amorphous-phase InGaZnO$_4$, In atom (neighbours O at 2.10, 2.11, 2.12, 2.19 and 2.43 Å; nearest metal Ga at 3.33 Å; 2.53 Å from the defect) at an O vacancy (charge +1; the missing O was bonded to 3 In and 1 Ga; nearest metals In at 2.1 Å, In at 2.3 Å, Ga at 2.3 Å, In at 2.5 Å and Ga at 3.4 Å) by LAK on r²SCAN geometries (remark: not checked against measurements; a learned potential made the glass; it may ionize in a larger cell; the isotropic part lacks core polarization; this form is never the stable one in HSE06) → isotropic ¹¹⁵In hyperfine coupling 601 MHz, principal ¹¹⁵In hyperfine value (smallest in size) 599 MHz, principal ¹¹⁵In hyperfine value (middle in size) 599 MHz, principal ¹¹⁵In hyperfine value (largest in size) 605 MHz
hydroxylated monoclinic HfO2(001), with 7.6 bridging OH per nm², reaction O-H* + GaMe3 → O-GaMe2* + CH4 (first ligand exchange), 1.06 nm² cell by transition-state theory on rev-vdW-DF2//r²SCAN+rVV10 (remark: r2SCAN+rVV10 missed its lab check on barriers) → log10 of the rate of crossing the barrier in s⁻¹ (from the gas at 1 Torr, per free site, 200 °C) 4.3, log10 of the rate of crossing the barrier in s⁻¹ (from the gas at 1 Torr, per free site, 300 °C) 3.5, log10 of the rate of crossing the barrier in s⁻¹ (from the gas at 1 Torr, per free site, 400 °C) 3.0, log10 of the rate constant of crossing the barrier in s⁻¹ (from the adsorbed state, 100 °C) 7.1, log10 of the rate constant of crossing the barrier in s⁻¹ (from the adsorbed state, 200 °C) 8.3, log10 of the rate constant of crossing the barrier in s⁻¹ (from the adsorbed state, 300 °C) 9.2
O-vacancy defect in amorphous In$_2$O$_3$, mean over sites by HSE06 + transition-state theory with r²SCAN prefactors (remark: a learned potential made the glass; not checked against measurements) → log10 of the lowest-barrier hop's rate per second (charge +2, the vacancy moves, at 100 °C) 4.5, log10 of the lowest-barrier hop's rate per second (charge +2, the vacancy moves, at 250 °C) 6.8, log10 of the lowest-barrier hop's rate per second (charge +2, the vacancy moves, at 400 °C) 8.1
gaseous Hf(C4H9Se)2(C5H5)2 (C4H9Se has SMILES CC(C)(C)[Se-]), from the crystal with space group P41212, 4 formula units per primitive cell, hypothetical packing copied from the Zr analogue by rev-vdW-DF2 → dipole moment 1.80 D, lowest harmonic wavenumber 26 cm-1, mean Hf-Se bond length 2.619 Å, mean Hf-C bond length 2.505 Å
AlH2Cp adsorbed on Al-terminated θ-CuAl2(001) by detailed balance with unit sticking on r²SCAN+rVV10//rev-vdW-DF2 (remark: the same calculation in rev-vdW-DF2 missed its lab check on binding energies) → log10 of the desorption rate constant in s⁻¹ (200 °C) -3.3, log10 of the desorption rate constant in s⁻¹ (300 °C) 0.3, log10 of the desorption rate constant in s⁻¹ (400 °C) 2.8
clean amorphous Al$_2$O$_3$ surface, reaction Al* + 3 CF3COOH(g) → Al vacancy holding 3 H + Al(CF3COO)3(g) at a top Al atom (originally bonded to 3 O), 1.11 nm² cell by HSE06-D3(BJ)//r²SCAN+rVV10 (remark: r2SCAN+rVV10 missed its lab check on which materials etch; one patch of a glass that a learned potential made) → overall reaction energy per atom removed -2.50 eV
an adlayer of Me-amd on Ru(0001), 1.02 nm² cell, Me-amd: N,N'-dimethylacetamidinate by RPBE//rev-vdW-DF2 (remark: not checked against measurements) → mean formation energy per adsorbate (1.0 per nm², against CH4(g), NH3(g) and H2(g)) 4.89 eV, mean formation energy per adsorbate (2.0 per nm², against CH4(g), NH3(g) and H2(g)) 5.15 eV, mean formation energy per adsorbate (2.9 per nm², against CH4(g), NH3(g) and H2(g)) 5.38 eV, mean formation energy per adsorbate (3.9 per nm², against CH4(g), NH3(g) and H2(g)) 5.95 eV
gas-phase RuFCl$_3$ fragmenting into RuFCl$_2$ and atomic chlorine by B2GP-PLYP-D3(BJ)//ωB97X-D3(BJ) (remark: not checked against measurements; a ground state's spin is unsure; an electronic state is unsure) → bond dissociation energy at 0 K 2.47 eV
wurtzite Al$_{0.67}$Sc$_{0.33}$N(0001) capacitor with short-circuited Mo(110) electrodes, 10 cation planes thick, ordered alloy with zigzag chains of the rarer cation, bcc Mo strained to fit the film, abrupt single-domain model by r²SCAN+rVV10 (remark: not checked against measurements) → lower principal strain of the electrode to fit the film (positive if tensile) -4.3 %, higher principal strain of the electrode to fit the film (positive if tensile) 3.6 %
amorphous In-Ga-Zn oxide (In:Ga:Zn = 4:1:1), O atom (neighbours Ga at 1.85 Å (which has 5 O), In at 2.03 Å (4 O), In at 2.14 Å (6 O)), defect-free, quenched sample 2, 1 eV broadening, energy scale calibrated to ZnO's measured peak by LAK with a full core hole on r²SCAN geometries (remark: not checked against measurements; a learned potential made the glass) → peak cross-section of the O K-edge absorption (1st of 3 peaks) 1.06 Mb, peak cross-section of the O K-edge absorption (2nd of 3 peaks) 0.74 Mb, peak cross-section of the O K-edge absorption (3rd of 3 peaks) 0.60 Mb
hydrogenated amorphous silicon carbonitride (SiCN:H) with 21% H (modelled as Si46N32C26H28), one CH4 molecule, at one cell's lowest site, centred 2.19 Å from the nearest atom of the undisturbed glass, closest contact H to H 2.01 Å, at rest by r²SCAN+rVV10 (remark: the glass is a bond-switching model; for the intact gas, which may also react with the glass) → Bader charge of the molecule -0.01 e, longest bond length in the molecule 1.097 Å, largest displacement of an atom of the glass 0.06 Å, strain energy of the glass 0.01 eV
interstitial N at the Σ7 (321)[-111] symmetric tilt grain boundary in CsCl-type RuAl, 1.0 solute atoms per nm² by r²SCAN (remark: not checked against measurements) → segregation energy from the same sort of site in bulk RuAl (negative if bound) (most stable site) -0.70 eV
NH$_2$/NH-terminated amorphous Si$_3$N$_4$ (4.3 NH$_2$/nm², 4.3 NH/nm²), reaction [C4H10O3Si]H* + Hf(NMe2)4 → [C4H10O3Si]Hf(NMe2)3* + HNMe2 (Hf(NMe2)4 = tetrakis(dimethylamido)hafnium) at a full inhibitor layer of butyltrihydroxysilane (bound by Si(nBu)(OH)3 + NH2* → SiC4H11O3* + NH3; 3.4 per nm²), 1.16 nm² cell, gas at 10 Pa by transition-state theory on rev-vdW-DF2//r²SCAN+rVV10 (remark: not checked against measurements; its edge-sharing tetrahedra may be unusually reactive; one patch of a glass that a learned potential made; the slab has a lower form; with estimated vibrations) → log10 of the net rate per site in s⁻¹, ignoring competing reactions (150 °C) -7.9, log10 of the net rate per site in s⁻¹, ignoring competing reactions (250 °C) -7.7, log10 of the net rate per site in s⁻¹, ignoring competing reactions (350 °C) -7.5
the reaction Pt(CH3)(Cp)* → Pt(CH3)* + (Cp)* on Si-terminated PtSi(011) (axes b < a < c) by harmonic transition-state theory on rev-vdW-DF2 (remark: this method missed its lab check on barriers) → log10 of the backward rate constant in s⁻¹ (300 °C, per site at unit coverages) 6.7
R3m InGaZnO$_4$ with 6.25% of the O atoms replaced by F (3.1×10²¹ cm⁻³), crystal with Ga and Zn in separate layers, periodic array of neutral dopants, site beside 1 Ga and 3 Zn, at the undoped r2SCAN lattice, site symmetry 3m, no spin-orbit coupling by LAK on r²SCAN geometries (remark: the same calculation in HSE06 missed its lab check; another form is close in energy, and other methods may prefer it) → rise of the absorption edge (undoped host with as many electrons in rigid bands) 1.960 eV, optical effective mass (undoped host with as many electrons in rigid bands) 0.646 m_e, unscreened plasma energy (undoped host with as many electrons in rigid bands) 2.56 eV
a-In-Ga-O (cation ratio In:Ga = 2:1), In atom (bonded to 6 O at 2.11 to 2.32 Å), defect-free, quenched sample 2 by r²SCAN with semicore states (remark: such values missed their lab check, which had only other elements; a learned potential made the glass) → quadrupole coupling C_Q of ¹¹⁵In -180 MHz
the gas-phase dissociative electron attachment e⁻ + RhCp(py) → Rh(py) + Cp⁻, py: pyridine by r²SCAN-D4//ωB97X-D3(BJ) (remark: not checked against measurements) → thermochemical threshold energy at 0 K 2.15 eV
diffusion of the Si self-interstitial along the coincidence interface of C54 TiSi2(001) with Ru(0001), matched at 1:3 surface cells, rotated by 29.9°, Ru strained by 2% and 1.4%, with a the shortest axis and c the longest by RPBE (remark: the same calculation in r2SCAN missed its lab check; an idealized interface) → migration barrier (along [110]) 0.12 eV, migration barrier (in the plane, perpendicular to [110]) 0.12 eV, migration barrier in the easiest direction minus the bulk's 0.03 eV, migration barrier in the easiest direction minus the bulk's, plus the segregation energy -0.33 eV
a-In–Ga–Zn–O with cation ratio In:Ga:Zn = 3:1:2, O atom (bonded to 2 In and 1 Zn; 2.56 Å from the defect) at an O vacancy (charge +2; the missing O was bonded to 3 In; nearest metals In at 2.1 Å, In at 2.2 Å, In at 2.6 Å, In at 2.7 Å and Zn at 3.6 Å) by r²SCAN (remark: such values missed their lab check; a learned potential made the glass) → quadrupole coupling C_Q of ¹⁷O 5.06 MHz, field-gradient asymmetry η 0.42
Si, vacancy-assisted diffusion of substitutional boron on silicon sites, path: the lowest for long-range travel, charge 0 by HSE → migration barrier 2.55 eV
gaseous MgMe, name: methylmagnesium by ωB97M-V//ωB97X-D3(BJ) → Mg 3s share of the extra electron's orbital in the relaxed anion 62 %, C 2p share of the extra electron's orbital in the relaxed anion 15 %, C 2s share of the extra electron's orbital in the relaxed anion 5 %, share of the extra electron's orbital in the relaxed anion that lies outside the free atoms' occupied shells 17 %, root-mean-square radius of the extra electron's orbital in the relaxed anion 2.7 Å
gas-phase reaction PtCl2(cod) → PtCl2 + cod, cod: 1,5-cyclooctadiene by a collision-limit estimate on CCSD(T)//PBE0-D3(BJ) (remark: not checked against measurements; spin-orbit coupling is treated only roughly; the program warned about an electronic state) → log10 of an upper bound on the high-pressure rate constant in s⁻¹ (200 °C) -16.4, log10 of an upper bound on the high-pressure rate constant in s⁻¹ (300 °C) -10.2, log10 of an upper bound on the high-pressure rate constant in s⁻¹ (400 °C) -5.8
gaseous B(CH2Ph)Cl2, name: (benzyl)dichloroborane by ωB97X-D3(BJ) → Hirshfeld charge on the B atom 0.17 e, Hirshfeld charge on the benzyl ligand -0.03 e, Hirshfeld charge on each Cl atom -0.07 e
gaseous FeI(CO)3, name: tricarbonyliodoiron by ωB97X-D3(BJ) (remark: a ground state's spin is unsure) → Fe-I distance 2.528 Å, shortest Fe-C distance (center to ligand) 1.794 Å, longest Fe-C distance (center to ligand) 1.859 Å, smallest C-Fe-C angle 94 degrees, largest C-Fe-C angle 173 degrees, smallest C-Fe-I angle 86 degrees